DFT results

Compound, Space group, System, Functional, Average volume per atom [Å^3/atom]
BaSrBi4O12, C2/m, -1.6% biaxial strain in the (001) plane, PBEsol, 16